{"compound": "[LaF(H2O)8]2+ (solvent: water)", "system": "capped square antiprismatic, singlet", "method": "ωB97M-V/SMD//B3LYP-D4 with 12 explicit outer waters", "net intrinsic atomic orbital charge of the outer-sphere water molecules [e]": 0.42}
{"compound": "aqueous [Ta(C3H2O4)(C3H3O4)(OH)2(H2O)]", "system": "octahedral, singlet, ligand bound by 3 carboxyl O, protonated at carboxyl O; ligand, in any protonation state: malonate", "method": "ωB97M-V/SMD//B3LYP-D4 with 12 explicit outer waters", "net intrinsic atomic orbital charge of the outer-sphere water molecules [e]": 0.15}
{"compound": "[Fe(NH3)4(H2O)2]2+ (solvent: water)", "system": "OC-6 geometry, quintet", "method": "ωB97M-V/SMD//B3LYP-D4 with 12 explicit outer waters", "remark": "a species may have a lower form", "net intrinsic atomic orbital charge of the outer-sphere water molecules [e]": 0.30}
{"compound": "aqueous-phase [TiO(H2PO4)2(H2O)3]", "system": "octahedral, singlet, ligand bound by 2 phosphoryl O, protonated at phosphoryl O ×4; ligand, in any protonation state: phosphate", "method": "ωB97M-V/SMD//B3LYP-D4 with 12 explicit outer waters", "net intrinsic atomic orbital charge of the outer-sphere water molecules [e]": 0.38}